amorphous form of InGaZnO4, O atom (bonded to 1 In, 1 Ga and 1 Zn; 3.46 Å from the defect) at an O vacancy (charge 0; the missing O was bonded to 2 In, 1 Ga and 1 Zn; nearest metals In at 1.9 Å, Zn at 2.0 Å, Ga at 2.0 Å, In at 2.1 Å and Zn at 3.3 Å) | r2SCAN (remark: not checked against measurements; a learned potential made the glass; with the core hole its sign may differ) | initial-state ΔBE(O 1s) vs. the O mean in the defect-free film 0.07 eV | initial-state contribution to the O 1s binding energy shift, referenced to the same atom with no defect present -0.11 eV